Within r2SCAN+rVV10, Pbca HfO2(011) on P3121 GeO2(10-10) is found to have a shortest interatomic distance across the interface of 1.75 Å and an interface dipole potential of -2.88 eV.